First-principles data

freestanding ZrO2 membrane with (111) faces and 5 cation layers, derived from the cubic Fm-3m polymorph, 2 O per face in a 45 Å² surface unit cell, each replaced with 2 F by r2SCAN on r2SCAN+rVV10 geometries (remark: not checked against measurements; the film left that phase as it relaxed, and what it became depends on the search; the bare film was held to its symmetry) → total-energy change per oxygen atom of the bare film replaced by 2 F, with uptake of HF and release of H2O (exothermic if negative) -2.427 eV
unsupported 8-cation-layer (011) slab cleaved from ferroelectric o-Hf0.5Zr0.5O2 (Pca21), P along c, Hf and Zr ordered on alternate planes, F⁻ adsorption on the positive side and F-for-O substitution on the negative side, 2 of each per 37 Å² by HSE06 on r2SCAN+rVV10 geometries (remark: not checked against measurements; includes the effect of the field from its faces' net charge; the bare film is only metastable; it may have no barrier to the lower form; only metastable) → reaction energy per pair of surface charges added to the bare film, consuming HF and releasing H2O (negative = favorable) -2.229 eV